DFT results

Within rev-vdW-DF2, the band of the symmetric Mo-N stretch of NH bonded to two Mo and N (mixed with the skeletal bend at NH bonded to two Mo and N; one mode per cell) at the reacting site after the step N2H4 → NHNH2* + H* (N2H4 dissociates at a bond to H) on bare Mo(110) (1.1 nm² cell) (remark: such values missed their lab check in r2SCAN+rVV10; the product may have lower forms) is found to have an ω_harm of 495 cm⁻¹.